Computed values

compound; system; functional; remark; average Bader charge on added H atoms coordinated to 1 O [e]; mean H-O bond length for added H bonded to 1 O [Å]
initially clean m-HfO2(-111) with an adsorbed HCl density of 10.7 × 10¹⁴ cm⁻²; 1.31 nm² cell; r²SCAN+rVV10; a rebuilt layer, which a real surface needn't reach; 0.64; 0.987